Computed values

Task: estimate the DFT (LDA) result for Hf<sub>2</sub>PtPd (space group No. 123).
Answer: E<sub>f</sub> -0.82 eV atom⁻¹

Q: What does rVV10 give for ZrSn<sub>3</sub>Se<sub>8</sub> (space group No. 10)?
A: The density of states within about 0.4 eV of the Fermi energy is 0.348 states/eV per atom, the G<sub>Hill</sub> is 14.32 GPa, the aggregate Young's modulus Y (VRH) is 37.61 GPa and the Voigt-Reuss-Hill Poisson ratio ν<sub>VRH</sub> is 0.313.

Task: estimate the MS-B86bl result for TiZr<sub>2</sub>MoN<sub>4</sub> (space group No. 156).
Answer: density of states within about 0.2 eV of the Fermi energy 0.391 states/eV per atom, spin polarization around the Fermi energy 1.58 % and largest local magnetic moment (spin contribution) 0.482 μ_B

Q: What does HISS give for Sc6Bi2SbS3 (space group C2/m) (-1.6% uniaxial strain along [010])?
A: The density of states within about 0.4 eV of the Fermi energy is 0.354 states/eV per atom, the strain energy per atom is 2.020 meV/atom and the uniaxial tensile stress (negative in compression) is -1.917 GPa.